DFT results

With r2SCAN meta-GGA, we obtain for TcMg₂LiN₄ (space group No. 31) a hole effective mass along [001] of 2.0 m_e, a mh* (∥ a) of 3.6 m_e and a mh* along b of 4.7 m_e.

Calculations on Rh₂FeTi₃ (space group No. 65) with r2SCAN meta-GGA yield an on-site magnetic moment m_Fe of 1.90 μB and an on-site magnetic moment m_Rh of 0.21 μB.

Calculations on La3Ga11 (space group Immm) with r2SCAN meta-GGA yield an average QTAIM charge of La of 1.38 e and an average QTAIM charge of Ga of -0.38 e.

With r2SCAN meta-GGA, we obtain for Co₆HfGe₆ (space group No. 191) a C_abs/V of a small sphere in water (400–700 nm) of 13 μm²/μm³ and a C_abs/V of a small sphere in water (700–1350 nm) of 5.8 μm²/μm³.

With r2SCAN meta-GGA, we obtain for ZnAuMg₂ (space group No. 11) a single-crystal elastic constant C44 of 35.9 GPa, a single-crystal elastic constant C55 of 21.2 GPa, a single-crystal elastic constant C66 of 45.4 GPa, a single-crystal elastic constant C15 of 15.4 GPa, a single-crystal elastic constant C25 of 5.5 GPa and a single-crystal elastic constant C35 of 5.3 GPa.

Calculations on CrTa3(PO4)6 (space group R3) with r2SCAN+U shifted to the HSE06 gap yield a refractive index at 589 nm (E ⊥ c) of 1.75 and a nc(589 nm) of 1.74.

Calculations on NaAc2OsO6 (space group P21/c) with r2SCAN meta-GGA yield a volume per atom of 14.1 Å^3/atom.

With r2SCAN meta-GGA, we obtain for Ni₄LaGe₂ (space group No. 166) an average Bader volume per La atom of 22.6 Å3, an average Bader volume per Ni atom of 12.3 Å3 and an average Bader volume per Ge atom of 18.0 Å3.